Computed values

NaLi₅Nb₂Si₈O₂₄ [P1] by r²SCAN → net spin moment 0.0 μ_B/atom
Lu6Y6Ni2CuGa3Ge6 [P21/m] by r²SCAN (remark: the magnetic order is undecided) → net spin moment 0.0 μ_B/atom
RaMgSi [P4/nmm] by r²SCAN → net spin moment 0.0 μ_B/atom
TaMoC₂ [P6₃/mmc] by GGA-PBEsol → net spin moment 0.0 μ_B/atom
Y2AlCrO6 [P21/c] by r2SCAN+U (remark: the magnetic order is undecided) → net spin moment 0.0 μ_B/atom
Sr₂NiRuO₆ [P4/mbm] by r²SCAN (remark: the magnetic order is undecided) → net spin moment 0.4 μ_B/atom
CsZr₂N₃ [I4/mmm] by HSEsol → net spin moment 0.0 μ_B/atom
clinopyroxene zinc metasilicate [C2/c] by r²SCAN → net spin moment 0.0 μ_B/atom
La₁₆AgNi₇O₃₂ [P1̄] by r2SCAN+U (remark: the magnetic order is undecided) → net spin moment 0.0 μ_B/atom
Sr6Mg13Sb13 [P-3] by r²SCAN → net spin moment 0.0 μ_B/atom
KTiON [P4/nmm] by r²SCAN → net spin moment 0.0 μ_B/atom
LaP [P63/mmc] by HSE → net spin moment 0.0 μ_B/atom
CaY₂Be₂P₄ON₁₀ [Pc] by r²SCAN → net spin moment 0.0 μ_B/atom
ZnCN2 [I-42d] by r2SCAN+rVV10 → net spin moment 0.0 μ_B/atom
Ac₃O₄ [I4̄3d] by r²SCAN → net spin moment 0.1 μ_B/atom
VNiB3 [Cmcm] by r²SCAN (remark: the magnetic order is undecided) → net spin moment 0.0 μ_B/atom